When the indium vacancy (V_In) in monoclinic Ga7InN8 in Cm is calculated with r²SCAN with HSE06 band edges, the unpaired-electron count n_unp at a net charge of +3 is 0.00, the unpaired-electron count n_unp at a net charge of +1 is 0.00, the unpaired-electron count n_unp at a net charge of 0 is 3, the unpaired-electron count n_unp at a net charge of -1 is 2, the unpaired-electron count n_unp at a net charge of -2 is 1 and the unpaired-electron count n_unp at a net charge of -3 is 0.00.
We ran r²SCAN+rVV10 on triclinic Cu2U3O8(CO3)2(OH)2·4H2O in P-1 and found that its shortest H–O bond length is 0.97 Å, its shortest C–O bond length is 1.27 Å, its shortest U–O bond length is 1.80 Å and its shortest Cu–O bond length is 1.93 Å.
When interstitial H in Sn2O3 in R-3 is calculated with HSE06, the transition level ε(-1/+1) measured from the VBM is 2.06 eV and the transition level ε(-1/+1) measured down from the CBM is 1.16 eV.
When the (001) surface of NiPt3 in Cmmm (ending in NiPt over 2 Pt and, on the other side, ending in 2 Pt over NiPt) is calculated with r2SCAN, the γ_avg is 2.18 J/m² and the tensile surface stress averaged over both faces and all in-plane directions is 2.0 N/m.